{"formula": "C7H2AgI3O2", "sg": "P2_1/c", "xc": "r2SCAN+rVV10", "nearest-neighbour H–C distance [angstrom]": 1.08, "nearest-neighbour C–O distance [angstrom]": 1.25, "first-neighbor distance r(C–C) [angstrom]": 1.39, "nearest-neighbour C–I distance [angstrom]": 2.10, "nearest-neighbour Ag–O distance [angstrom]": 2.23}
{"formula": "Ca2MoN3", "sg": "P-1", "xc": "r²SCAN", "nearest-neighbour Mo–N distance [angstrom]": 1.80, "nearest-neighbour Ca–N distance [angstrom]": 2.35}
{"formula": "Li2Cu2F5", "sg": "P-1", "xc": "r2SCAN+U", "nearest-neighbour Cu–F distance [angstrom]": 1.82, "nearest-neighbour Li–F distance [angstrom]": 1.90}
{"formula": "Sc5CoRh4", "sg": "P4/mmm", "xc": "r²SCAN", "nearest-neighbour Sc–Co distance [angstrom]": 2.73, "nearest-neighbour Sc–Rh distance [angstrom]": 2.76}